Simulation summary

According to DFT-r2SCAN, monoclinic Pb2CuNpO6 (space group C2/m, no. 12) has an effective mass of electrons of 4.50 m₀.